First-principles data

Q: What does r²SCAN give for InCuPd4 (C2/m)?
A: The field gradient Vzz (Cu) is 2.43 ×10²¹ V/m², the field gradient's asymmetry (Cu) is 0.83, the quadrupole coupling size (Cu) is 12.9 MHz, the highest NQR line (Cu) is 7.18 MHz, the field gradient Vzz (In) is 3.44 ×10²¹ V/m² and the field gradient's asymmetry (In) is 0.62.

Task: estimate the r²SCAN result for Zn6PdLa (P4/mmm).
Answer: states at the Fermi level 0.50 per eV per atom

Q: What does r²SCAN give for Zr3Zn2In (P4/mmm)?
A: The mean Bader charge (Zr) is 0.99 e, the mean Bader charge (Zn) is -1.06 e and the mean Bader charge (In) is -0.86 e.

Task: estimate the r²SCAN result for TiBaTeO6 (P-31c).
Answer: electrons per atom (filled shells, Ba 5p) 5.9, band centre from the valence band top (filled shells, Ba 5p) -9.73 eV, electrons per atom (filled shells, Ti 3d) 1.9, band centre from the valence band top (filled shells, Ti 3d) -2.55 eV, electrons per atom (filled shells, Te 5s) 0.7 and band centre from the valence band top (filled shells, Te 5s) -8.47 eV

Q: What does HSE give for RhBaRbF6 (F-43m)?
A: The calculated least direct gap is 4.64 eV and the calculated band gap with spin-orbit coupling is 4.55 eV.

Task: estimate the r²SCAN + spin-orbit coupling result for C13H21Cl2Ir (P-1).
Answer: valence spin splitting 0.00 meV, valence spin splitting coefficient α 0.00 eV Å, conduction spin splitting 0.00 meV and conduction spin splitting coefficient α 0.00 eV Å

Task: estimate the r²SCAN result for Ga4Mn3 (C2/m).
Answer: calculated band gap 0.00 eV

Q: What does r²SCAN give for Sn4Au3Sr2Ge (P-4m2)?
A: The interband ε2 (3 eV) is 14 and the interband ε2 (5 eV) is 5.5.